Computed values

Task: estimate the HSE06+D3 result for I₂Br (No. 5) (+1% uniaxial strain parallel to [010]) (remark: doubtful: it relaxed to a cell whose proportions differ from the given one's by over 8%; without LO-TO splitting).
Answer: top zone-centre optical mode 178 cm-1

Task: estimate the r2SCAN+D3(BJ) result for Sn₂SiS₂Se₄ (No. 156).
Answer: computed electronic band gap 0.4 eV

Task: estimate the r2SCAN+rVV10 result for ScSb₃STe₅ (No. 160).
Answer: E_form -0.5 eV atom⁻¹

Q: What does r2SCAN meta-GGA give for Cd3Ga2 (P-3m1) (on the lattice of Ag3Ga2) (remark: without LO-TO splitting)?
A: The top zone-centre optical mode is 213 cm-1.